Computed values

formula; space group; system; method; P-wave modulus (AMSET input) [GPa]
Pb₃GeTe₃S; R3m; temperature: 300, bands: hse06, carriers: holes, doping: 19; strained cells' stresses (r²SCAN+rVV10); 51